With r²SCAN + transition-state theory with r²SCAN vibrations, we obtain for the Si vacancy on Hf/Si-terminated C49 HfSi2(001) (ideal cut) (remark: this method missed its lab check on pure metals' adatoms; this ideal face wouldn't be stable in equilibrium) a log₁₀(D$_{⊥}$ / cm² s⁻¹) of the defect at 300 °C, perpendicular to [100] of -20.4, a common logarithm of the surface mass-transport product δD (cm³/s) across [100] in stoichiometric material at 100 °C of -52.3, a common logarithm of the surface mass-transport product δD (cm³/s) across [100] in stoichiometric material at 300 °C of -37.1 and a common logarithm of the surface mass-transport product δD (cm³/s) across [100] in stoichiometric material at 400 °C of -32.9.
Calculations on gaseous Ir(Me-amd)(CO)2 (Me-amd: N,N'-dimethylacetamidinato) with ωB97M-V//PBE0-D3(BJ) yield a spin multiplicity 2S+1 of the electronic ground state of 1.
Calculations on tetrakis(dimethylamido)hafnium adsorbed on a full inhibitor layer of bis(dimethylamino)dimethylsilane (bound by SiMe2(NMe2)2 + H* → SiC4H12N* + C2H7N; 2.0 per nm²) on β-Si$_{3}$N$_{4}$(0001) surface terminated with 6.0 OH nm⁻² and 6.0 NH nm⁻² (supercell area 1.50 nm², p$_{gas}$ = 10 Pa) with transition-state theory on HSE06-D3(BJ)//r²SCAN+rVV10 (remark: not checked against measurements; the slab has a lower form; with estimated vibrations) yield a log10(equilibrium coverage) of the molecularly adsorbed species at 250 °C, as a fraction of sites and with reactions neglected of -9.7.
With rev-vdW-DF2, we obtain for Ir(CH3C(O)CC(CH3)O)(acac)2 adsorbed on Ir(111) precovered with 15.5 Si per nm² (1.61 nm² cell, acac: acetylacetonate) (remark: this method missed its lab check on clean surfaces; an adsorbed state may be short-lived; it binds differently on the clean surface) a coverage-induced change in adsorption energy from the clean surface (positive if weaker) of 0.29 eV.
With LAK on r²SCAN geometries, we obtain for GaN (P63mc) with Zn on 2.78% of the Ga sites (1.2×10²¹ cm⁻³) (periodic array of neutral dopants, at the undoped r2SCAN lattice, no spin-orbit coupling) (remark: the same calculation in HSE06 missed its lab check) a calculated Δ(E$_{C}$ − E$_{V}$) of the pristine host with the same density p of jellium-compensated holes of 0.027 eV, an absorption-edge blueshift for the pristine host with as many holes and a uniform compensating background of 0.298 eV, an optical effective mass m*$_{opt}$ of the dopant-free host with as many holes and a uniform neutralizing background of 1.47 m0 and a ħω_p (unscreened, undoped host with jellium background, equal hole density) of 1.07 eV.
Calculations on Cu on Si's site in 4H-SiC (space group P63mc) (on the hexagonal site of Si, net spin 2 μB at charge -1 and 1 μB at charge -2) with HISS + one-dimensional multiphonon theory with HSE06 coupling (remark: from an extrapolated curve; other routes probably dominate; such values missed their lab check badly, and real capture can be far faster) yield an electron capture cross section by direct multiphonon emission at room temperature for the defect in charge state -1 of 1.5e-24 cm² and a σ$_{p}$(T = 300 K) for direct multiphonon capture of a hole at a defect of charge -2 of 1.2e-24 cm².
Calculations on As on N's site in wurtzite GaN (space group P63mc) (charge +1, spin 1/2, about C1 symmetry, nucleus: Ga with 3 N at 1.90 to 1.91 Å and 1 As at 2.36 Å, 2.36 Å from the atom with the most spin) with HSE (remark: the isotropic part lacks core polarization) yield a Fermi contact term for ⁶⁹Ga of -108 MHz and a b(⁶⁹Ga) (axial hf term, A∥ = a + 2b) of 35.2 MHz.
With r²SCAN+rVV10, we obtain for the reaction O-Ta(NMe2)4* + H2O → O-Ta(NMe2)3(OH)* + HNMe2 (co-reactant's ligand exchange; following O-H* + Ta(NMe2)5 → O-Ta(NMe2)4* + HNMe2; the grafted Ta is bonded to one O of the surface) on α-cristobalite SiO$_{2}$(101) with 4.9 single Si-OH groups per nm² (cell cross-section 1.63 nm² parallel to the surface) a new Ta-O bond length in the product of 1.91 Å.
Calculations on Ce-substituted ZrO$_{2}$ with the tetragonal P42/nmc structure and an Ce cation fraction of 25% (stress-free, Zr$_{24}$Ce$_{8}$O$_{64}$ SQS supercell, one configuration) with DFT-LDA (remark: not checked against measurements) yield a calculated electronic band gap (counting any defect levels) of 2.2 eV.
With r²SCAN, we obtain for PtYGe (space group Pnma) (geometry optimized at the r²SCAN level, axis convention b < a < c) a mean Fermi velocity v$_{F}$ of 5.97 ×10⁵ m/s.
Calculations on a F-on-P substitution in zinc-blende aluminum phosphide (zero net charge, vacancy-interstitial-type complex with fluorine off-center, concentration 1x10^20 cm^-3) with HSE06 (partly with r²SCAN force constants) + T-matrix and Boltzmann transport (remark: the same calculation in r2SCAN missed its lab check) yield a mode-averaged phonon-defect scattering rate at ν = 1 THz of 0.30 ns⁻¹, a mode-averaged phonon-defect scattering rate at ν = 1.5 THz of 2.0 ns⁻¹, a mode-averaged phonon-defect scattering rate at ν = 2 THz of 10 ns⁻¹, a mode-averaged phonon-defect scattering rate at ν = 3 THz of 120 ns⁻¹, a mode-averaged phonon-defect scattering rate at ν = 4 THz of 94 ns⁻¹ and a mode-averaged phonon-defect scattering rate at ν = 6 THz of 140 ns⁻¹.
Calculations on the Ruddlesden-Popper phase Sr$_{2}$TiO$_{4}$ ((001) film at +3% biaxial strain, space group Fmm2) with r²SCAN+rVV10 (remark: not checked against measurements; functionals give different space groups) yield a strain energy E$_{strain}$ relative to the zero-stress cell of 132.1 meV per formula unit and a mean in-plane stress σ$_{∥}$ (tension positive) of 6.4 GPa.
With GGA-PBEsol, we obtain for boundary self-diffusion in fcc Cu along the Σ5 (310)[001] STGB (remark: the same calculation in r2SCAN missed its lab check) an E$_{vf}$ of Cu of 0.73 eV and an E$_{f}$(Cu_i) of 0.30 eV.
With r²SCAN + a wind-force scattering model, we obtain for the jump of one matrix ruthenium atom into an adjacent vacant ruthenium site in Ru$_{2}$Si (space group Pnma) (migration path of length 2.76 Å and fractional vector [-0.18, -0.5, -0.22], initial site Ru 4c with closest neighbor Si at 2.45 Å, final site Ru 4c with closest neighbor Si at 2.44 Å) (remark: this method missed its lab check; its sign is often wrong in transition metals) an electron-wind coefficient K = Z*$_{wind}$ ρ for current along the jump (negative for a push along the electron flow) of 37 micro-ohm cm, an electron-wind force coefficient K, Z$_{wind}$ × ρ, b-axis current (minus sign means driven along the electron flow) of -73 micro-ohm cm and an electron-wind coefficient K = Z*$_{wind}$ ρ for current along c (negative for a push along the electron flow) of 155 micro-ohm cm.
Calculations on a Zn atom (bonded to 4 O; to 5 O without the defect; 2.42 Å from the defect) at an O vacancy (charge +2; the missing O was bonded to 1 In and 3 Zn; nearest metals Zn at 1.8 Å, Zn at 2.4 Å, Zn at 2.5 Å, Zn at 2.9 Å and In at 3.2 Å) in amorphous mixed oxide of indium, gallium and zinc in the atomic proportions 5:1:6 with HSE06 on r²SCAN geometries (remark: such values missed their lab check; a learned potential made the glass) yield a ⁶⁷Zn quadrupole coupling C_Q (eQV_zz/h) of 15.6 MHz.
Calculations on the reaction ZrH3* + F* → Zr vacancy + ZrH3F(g) at a top Zr atom (originally bonded to already come out onto the surface, 6.4 Å from its site, and has 6 F) on fluorinated monoclinic ZrO2(-111), with 18.0 F per nm² (in a rebuilt form of the surface, 1.33 nm² cell) with ωB97M-V//r²SCAN+rVV10 (remark: not checked against measurements; includes a rearrangement of the surface; the surface has many rebuilt forms, and lower ones may exist; the surface is metastable, as it has a lower form) yield a ΔE$_{des}$ of the etch product of 3.62 eV.